DFT (r2SCAN) gives a Mo dopant on a Co site (MoCo) in Ta2Co (space group I4/mcm) (1 in 8) a unit-cell parameter a of 6.124 Å, a cell parameter along the c axis of 5.011 Å, an average distance from the impurity site to the 10 nearest atoms of 2.666 Å and an atomic volume change ΔΩ/Ω_0 of 2.402 %. DFT (PBEsol) gives Hf substituting for Nb in TaNb2MoCo8 (space group P-4m2) (1 in 4) a unit-cell parameter a of 4.691 Å, a cell parameter along the c axis of 6.635 Å, an average distance from the impurity site to the 16 nearest atoms of 2.806 Å and an atomic volume change ΔΩ/Ω_0 of 0.808 %.